First-principles data

r²SCAN on HSE06 geometries predicts that the complex formed by N replacing O and Zn replacing In in bixbyite diindium trioxide in Ia-3 (charge +1, spin 1/2, on the In site with 6 O at a mean 2.19 Å, about C1 symmetry, nucleus: In with 5 O at 2.09 to 2.19 Å, 3.44 Å from the atom with the most spin) (remark: the isotropic part lacks core polarization) has an A_iso(¹¹⁵In) of -8.36 MHz and an anisotropic ¹¹⁵In hyperfine interaction constant b (A∥ = a + 2b) of 1.51 MHz.
HSE06 gives Mn on Ga's site in InGaZnO4 in P2/m (Ga and Zn ordered in rows, charge -1, spin 5/2, about Cs symmetry, nucleus: In with 6 O at 2.15 to 2.22 Å, 3.63 Å from the atom with the most spin, mean of 2 alike) (remark: the isotropic part lacks core polarization) an A_iso(¹¹⁵In) of 10.1 MHz and an anisotropic ¹¹⁵In hyperfine interaction constant b (A∥ = a + 2b) of 0.47 MHz.